DFT results

We ran r2SCAN on WPt₅ (Cmmm) and found that its density of states at the Fermi level with spin-orbit coupling is 0.82 per eV per atom and its cohesive energy with SOC is 5.74 eV atom⁻¹.
We ran r2SCAN on WAl2 (Cmcm) and found that its density of states at the Fermi level with spin-orbit coupling is 0.26 per eV per atom and its cohesive energy with SOC is 5.04 eV atom⁻¹.